compound, case, functional, remark, alloy formation energy referenced to the corresponding W2SeTe3 and Mo2SeTe3 sheets [meV/atom]
MoW3Se2Te6, isolated sheet, PW91+SOC, doubtful: it includes the strain energy of another functional's geometry, 1.231